- Li4SrCaNb4O14 (Amm2): MACE-MPA-0+D3(BJ) (machine-learned potential) (remark: doubtful: the cell and its end members may not have kept one structure) ΔH_mix relative to Li2SrNb2O7 (Cmcm) and Li2CaNb2O7 (Cmcm) 2.472 meV atom⁻¹